| Formula | Symmetry | Functional | Remark | Energy of formation [eV/atom] |
|---|---|---|---|---|
| monoclinic ordered Ta3.5Nb0.5N3 | C2/m | HSE06 hybrid DFT | - | -1.04 |
| Pd8Zn2As | Immm | r2SCAN+SOC | doubtful: it includes the strain energy of another functional's geometry | -0.36 |
| triclinic Ti4Ir3 | P-1 | MACE-MPA-0 (machine-learned potential) | doubtful | -0.78 |
| tetragonal BeCdPb2As4 | I-42m | HSE06 hybrid DFT | doubtful: it includes the strain energy of another functional's geometry | -0.07 |